Compound, Space group, Case, Theory, Remark, Result
"bare Si(100), with buckled dimers (p(2×2))", -, "surface Si atom (bonded to 3 Si, and to Zn of the adsorbate; 0.2 Å below the adsorbate-free surface's top heavy atom) beside reacted ZnMe2 (split into CH3Zn (on Si) and CH3 (on Si)), coverage 0.85 per nm²", r²SCAN+rVV10, other products may be lower, shortest bond length Si-Si 2.36 Å; longest bond length Si-Si 2.41 Å; bond length Si-Zn (to the adsorbate) 2.33 Å
clean (001) face of HfO2 in the monoclinic phase, -, surface O atom (bonded to 4 Hf; 2.0 Å below the surface's top heavy atom; one of 4 alike), r²SCAN+rVV10, "the surface is metastable, as it has a lower form", shortest bond length O-Hf 2.06 Å; longest bond length O-Hf 2.42 Å
wurtzite AlN co-doped with Li (4.17% of cation sites) and V (4.17% of cation sites), -, "zero stress, one Al44Li2V2N48 special quasirandom structure (SQS), single-domain", DFT-PBEsol, not checked against measurements, elastic constant C11 348 GPa; elastic constant C12 132 GPa; elastic constant C13 107 GPa; elastic constant C33 311 GPa; elastic constant C44 103 GPa
N occupying the oxygen site in a-InGaZnO4 cooled from the melt at 270 K/ps, -, "O position, pre-defect bond distances (Å): 1.87 (Ga), 2.03 (Zn), 2.05 (Zn), 2.26 (In)", DFT-r2SCAN, "a learned potential made the glass; not checked against measurements, and a related check on crystals missed; the RPA puts such levels lower in energy; one site in one model", transition level below conduction band (+1/-1) 0.89 eV
clean (110)-oriented RuAl surface, -, "surface Ru atom (bonded to 6 Al and 4 Ru, and to 2 C of the adsorbate; 0.1 Å above the adsorbate-free surface's top heavy atom; one of 2 alike) beside intact adsorbed pyrrole, surface concentration Γ = 1.00 nm⁻²", r²SCAN ΔSCF on r²SCAN+rVV10 geometries, "its lab check passed, but had no case like this; its calibration, in a metal, may not carry over", "core-level Ru 3d5/2 binding energy (from the Fermi level, calibrated to one measured line) 278.92 eV"
Ir5Mg2B2As, "P4/mbm, tetragonal", geometry optimized at the r²SCAN level, LAK, -, mean Fermi velocity 6.05 ×10⁵ m/s
Si–Si bond rupture in aqueous medium with F⁻ as the etching species (silicon represented by the cluster Si(SiH3)F2–SiH3), -, "associative pathway, 3 additional explicit waters, etchant concentration 1 mol/L", r²SCAN-D4/SMD//B3LYP-D4, "this method missed its lab check; no saddle was found, so a constrained structure stands in for it", "Gibbs energy of the second transition state relative to the separated reactants (Si-Si breaks, 25 °C) 47.1 kJ/mol"
ZB InP, -, "molybdenum-on-indium substitution, charge state +1, 2 unpaired electrons", DFT-PBEsol, -, distance from Mo to P (the 4 nearest P) 2.36 Å; stretching force constant between Mo and P (the 4 nearest P) 8.6 eV/Å²
a shorted capacitor of wurtzite AlN (0001) between Ti-ended TiC(111) electrodes, -, "8 cation planes thick, rock-salt TiC strained to fit the film, abrupt single-domain model", PBEsol on r²SCAN+rVV10 geometries, not checked against measurements, out-of-plane electric field in the film (negative if it opposes the polarization) 4.2 MV/cm
D023-ZrGa3, I4/mmm, r2SCAN structure, HSE06 + Boltzmann transport with a constant mean free path, the same calculation in r2SCAN missed its lab check; so anisotropic that a polycrystal's value can lie far from the mean, apparent carrier density from the size of the mean Hall coefficient at 295 K 6.64 ×10²² cm⁻³; Hall mobility at 295 K per nm of mean free path 0.506 cm²/(V s)
clean (111) facet of Cu, -, "RuO4 adsorbed on a full inhibitor layer of ethanethiol (bound by EtSH → C2H5S* + ½ H2; 6.1 per nm²), less one molecule per cell,, slab cell with a surface area of 1.48 nm²", r²SCAN+rVV10, "not checked against measurements; the inhibitors move aside, over an unknown barrier", molecular adsorption energy (negative if bound) -3.02 eV
hexagonal GaN, -, "tin–vacancy defect pair (Sn_{Ga}–v_{Ga}), total spin moment of 3 μB in the +1 charge state and 2 μB in the 0 charge state", DD-r²SCAN, "the spin is unsure; such barriers missed their lab check, and real ones can be far lower", Marcus capture barrier (electron capture at charge +1) 1.37 eV; Marcus capture barrier (hole capture at charge 0) 0.12 eV
gas-phase silylation Ir(acac)(cod) + SiH4 → Ir(SiH3)(cod) + Hacac, -, "Hacac: acetylacetone (enol), acac: acetylacetonate, cod: 1,5-cyclooctadiene", ωB97M-V//ωB97X-D3(BJ), not checked against measurements, reaction enthalpy at 298 K 166.3 kJ/mol; Gibbs energy of reaction at 100 °C and 1 bar 141.4 kJ/mol; Gibbs energy of reaction at 200 °C and 1 bar 134.3 kJ/mol; Gibbs energy of reaction at 300 °C and 1 bar 127.1 kJ/mol; Gibbs energy of reaction at 400 °C and 1 bar 119.9 kJ/mol
AlH3Cl adsorbed on Al/Ir-terminated IrAl(110), -, -, RPBE//rev-vdW-DF2, the same calculation in rev-vdW-DF2 missed its lab check; a bond is so stretched that an adsorbate may be little more than its pieces, "formation energy (against Al(s), HCl(g) and H2(g)) -3.07 eV"
NiPd2Te2, Ibam, "r2SCAN structure, axes c < a < b", LAK, -, mean Fermi velocity 4.47 ×10⁵ m/s
one Ne atom on free-standing monolayer h-BN with a divacancy, -, in its well within the opening, r²SCAN+rVV10, -, theoretical gap between the filled and empty levels at Γ (in a periodic sheet of 70 atoms) 2.38 eV
decomposition of chemisorbed or physisorbed CH3CHCH to surface-bound CH2CHCH and H on Ni/Si-terminated NiSi(111), -, -, RPBE//rev-vdW-DF2, not checked against measurements, reaction energy (each species adsorbed separately) 0.18 eV
amorphous InGaZnO_x (In/Ga/Zn molar ratio 1/1/2), -, "Zn atom (with a share of the trapped electrons; neighbours O at 1.95, 2.05 and 2.16 Å; nearest metal Ga at 2.39 Å; 3.61 Å from the defect) at an O vacancy holding one H (charge -1; as H on metal; the missing O was bonded to 1 Ga and 2 Zn; nearest metals Zn at 1.6 Å, Zn at 1.9 Å, Ga at 2.0 Å, Zn at 2.9 Å and Ga at 3.3 Å)", r²SCAN ΔSCF, "not checked against measurements; a learned potential made the glass; it may ionize in a larger cell; metals trap two of the electrons, and in HSE06 such forms are almost never as stable as charge +1; without the cell's charged background, about 0.2 eV higher per unit of positive charge", core-level Zn 2p binding-energy shift (relative to its element's mean in the defect-free film) -0.04 eV
Au at the coincidence boundary between Cu (111) and Ru (0001), -, "on the Cu site 1.1 Å from the interface, 1 solute atom per 0.72 nm², 13:12 surface cell match, 16.1° rotation, Ru strained by -2.7% and -2.7%", DFT-r2SCAN, "not checked against measurements; an idealized interface, with no sites tried inside the Ru", segregation energy from a substitutional site in bulk Cu (negative if bound) 0.06 eV
aqueous [Hf(H2NSO3)(OH)3(H2O)2], -, "distorted octahedral, singlet, ligand bound by 1 sulfuryl O; ligand, in any protonation state: sulfamate", B3LYP-D4/C-PCM with no outer waters, -, bond length from Hf to the ligand's sulfuryl O 2.229 Å; bond length from Hf to hydroxide 1.996 Å; shortest bond length from Hf to water 2.304 Å; longest bond length from Hf to water 2.317 Å
O at the Σ9 symmetric tilt GB in bcc Mo with boundary plane (114) and tilt axis [1-10], -, "interstitial solute, N/A = 4.75 nm⁻²", r²SCAN + Landauer transport, this method missed its lab check on pure metals' clean boundaries, specific resistance added to the clean boundary's 0.199 fΩ m²; specific resistance 1.09 fΩ m²; mean electron reflection probability 57.3 %; Landauer conductance per area 0.5256 ×10¹⁵ S/m²
a single Ru adatom on W(110) with Au in a quarter of its top layer, -, -, r²SCAN+rVV10, "this method missed its lab check on metal adatoms; the adatom is metastable, as it's lower once it enters or rearranges the surface; the added element's arrangement is assumed", adsorption energy from the free atom (negative if bound) -6.551 eV
"P21/c-phase ZrO2 with 3.12% of cation sites Al, 3.12% of cation sites Sc and 1.56% of O sites vacant to compensate charge", -, "zero pressure, one Zr30AlScO63 SQS", HSE06 on r²SCAN+rVV10 geometries, not checked against measurements, energy relative to the polar Pca21 phase -60.3 meV per formula unit
amorphous Si3N4 with 4.3 NH2 and 4.3 NH per nm², -, "reaction N-[C6H12BO2]* + MoO2Cl2 → N-MoOCl2(O[C6H12BO2])* at a full inhibitor layer of pinacolborane (bound by HBpin + H* → BC6H12O2* + H2; 1.7 per nm²), less one molecule per cell,, 1.16 nm² cell", r²SCAN+rVV10, one patch of a glass that a learned potential made; the slab has a lower form, Bader charge of the reacting N atom at the transition state -2.01 e; Bader charge of the reacting B atom at the transition state 2.39 e; Bader charge of the reacting Mo atom at the transition state 2.51 e; Bader charge of the reacting O atom at the transition state -1.28 e
wurtzite CoO(0001) with 5.7 bridging OH per nm² (a model of native cobalt oxide), -, "reaction Ru(EtCp)2 → C14H17Ru* + H* (by C-H scission; Ru(EtCp)2 = bis(ethylcyclopentadienyl)ruthenium) at a full inhibitor layer of butanethiol (bound by BuSH + OH* → C4H9S* + H2O; 5.7 per nm²), less one molecule per cell,, slab cell with a surface area of 1.40 nm²", rev-vdW-DF2//r²SCAN+rVV10, "not checked against measurements; from a constrained structure, not a true saddle; this method nearly closes the oxide's gap", "transition-state energy (relative to the separated reactants) 2.82 eV; activation barrier (from the adsorbed state) 3.34 eV; shift of the transition-state energy by the inhibitor (inhibited less uninhibited surface, each at its best site) 2.61 eV"
amorphous InGaZnO_x (In/Ga/Zn molar ratio 10/1/1), -, "O atom (of a hydroxyl; neighbours In at 2.29 Å (which has 6 O), In at 2.34 Å (6 O), In at 2.43 Å (6 O); H at 0.974 Å; 0.97 Å from the defect) at interstitial H (charge +1; as a hydroxyl; nearest metals In at 2.6 Å, In at 2.7 Å, In at 2.7 Å, Ga at 2.9 Å and In at 3.0 Å)", LAK on r²SCAN geometries, such values missed their lab check; a learned potential made the glass, quadrupole coupling C_Q of ¹⁷O -6.50 MHz; field-gradient asymmetry η 0.65
non-crystalline In-Ga oxide of metal composition In:Ga = 3:1, -, "Ga atom (bonded to 4 O at 1.81 to 1.91 Å) (the lower in coupling of 2 such), pristine, quenched model 2", DFT-r2SCAN, such values missed their lab check; a learned potential made the glass, quadrupole coupling C_Q of ⁷¹Ga 13.6 MHz; field-gradient asymmetry η 0.55
reaction MoH2Cp2* + H* → MoH2(Cp)* + CpH* on Si-terminated hexagonal MoSi2(10-11), -, -, harmonic transition-state theory on RPBE//rev-vdW-DF2, DFT didn't follow the whole path, "log10 of the forward rate constant in s⁻¹ (200 °C, per site at unit coverages) -3.2; log10 of the forward rate constant in s⁻¹ (300 °C, per site at unit coverages) -0.4; log10 of the forward rate constant in s⁻¹ (400 °C, per site at unit coverages) 1.6; log10 of the backward rate constant in s⁻¹ (300 °C, per site at unit coverages) -14.0"
non-crystalline In-Zn oxide of metal composition In:Zn = 1:2, -, "In atom (neighbours O at 2.14, 2.17, 2.19, 2.24, 2.25 and 2.36 Å; nearest metal In at 3.13 Å; 2.77 Å from the defect) at interstitial H (charge +1; as a hydroxyl; nearest metals Zn at 2.3 Å, Zn at 2.4 Å, In at 2.4 Å, Zn at 2.4 Å and In at 2.8 Å)", HSE06 on r²SCAN geometries, "such values missed their lab check, which had only other elements; a learned potential made the glass; the sign means little, as η is near 1", quadrupole coupling C_Q of ¹¹⁵In 166 MHz; field-gradient asymmetry η 0.94
the reaction Ta(NH2)Br3* → Ta(NH)Br3* + H* on N-terminated ε-TaN(10-11), -, -, optB88-vdW//rev-vdW-DF2, this method puts whole depositions too far uphill, reaction energy (each species adsorbed separately) -0.92 eV
loss of OH from TaO2(OH) to give TaO2 in the gas phase, -, -, CCSD(T)//ωB97X-D3(BJ), not checked against measurements, bond dissociation energy at 0 K 4.92 eV
3C-SiC, "F-43m, cubic", "manganese-on-carbon substitution, defect charge +1, 2S = 2, off-center Mn (vacancy-interstitial-like geometry), phonon-carrier scattering not included", r²SCAN + T-matrix and Boltzmann transport, this method missed its lab check on dopants that give free carriers; the defect's scattering is probably a little low; leaves out scattering by the defect's spin or reorientation; may not be converged in the phonon mesh, threshold defect concentration (lowering the lattice thermal conductivity at 300 K by 10%) 2.2e+18 cm⁻³; threshold defect concentration (lowering the lattice thermal conductivity at 300 K by 50%) 4.6e+19 cm⁻³